triclinic C10H6Br2AuI4N2 [P-1] | TASK (remark: doubtful: a missing or small moment may come from starting with too little spin, or none) | density of electronic states g(E) within roughly 0.4 eV on either side of the Fermi level: 0.113 states/eV per atom
tetragonal La2CoGa8 [P4/mmm] | DFT-r2SCAN | density of electronic states g(E) within roughly 0.4 eV on either side of the Fermi level: 0.377 states/eV per atom
triclinic Zr3SnSe6Te2 [P1], pressure: 2 GPa | EV93 | density of electronic states g(E) within roughly 0.4 eV on either side of the Fermi level: 0.218 states/eV per atom
Au6Si2O7 [C2/m] | AM05 | density of electronic states g(E) within roughly 0.4 eV on either side of the Fermi level: 0.139 states/eV per atom
NiCo3Si8 [Cmmm], -2.4% biaxial strain in the (001) plane | TPSS | density of electronic states g(E) within roughly 0.4 eV on either side of the Fermi level: 0.264 states/eV per atom
monoclinic Mn2Ag2AsS6 [C2/c] | DFT-r2SCAN | density of electronic states g(E) within roughly 0.4 eV on either side of the Fermi level: 0.319 states/eV per atom | spin polarisation near the Fermi level: 93.01 %
monoclinic ZrSnPtSe3Te3 [Cm] | r2SCAN+D3(BJ) | density of electronic states g(E) within roughly 0.4 eV on either side of the Fermi level: 0.183 states/eV per atom
cubic Tl2SbBi [F-43m] | DFT-HSE06 | density of electronic states g(E) within roughly 0.4 eV on either side of the Fermi level: 0.145 states/eV per atom
AuSn2Sb3 [Cc] | r2SCAN+D3(BJ) | density of electronic states g(E) within roughly 0.4 eV on either side of the Fermi level: 0.160 states/eV per atom
Ti3AlC2 [P63/mmc], -3% biaxial strain in the (11-20) plane | r2SCAN+D3(BJ) | density of electronic states g(E) within roughly 0.4 eV on either side of the Fermi level: 0.282 states/eV per atom | energy relative to the unstrained structure: 29.84 meV per atom | half-trace of the in-plane stress tensor (compression negative): -13.35 GPa
trigonal TaSn2Pt2Se10 [P-3m1], uniaxial [1-100] strain of +1.6%, laterally clamped | r2SCAN+D3(BJ) | density of electronic states g(E) within roughly 0.4 eV on either side of the Fermi level: 0.204 states/eV per atom | energy relative to the unstrained structure: 2.575 meV per atom | tension-positive uniaxial stress: 2.117 GPa
tetragonal CuFe4AlTe8 [P-42m] | DFT-PBEsol (remark: not the ground state) | density of electronic states g(E) within roughly 0.4 eV on either side of the Fermi level: 1.156 states/eV per atom | spin polarisation near the Fermi level: -38.95 % | largest atomic spin magnetic moment: 2.447 Bohr magnetons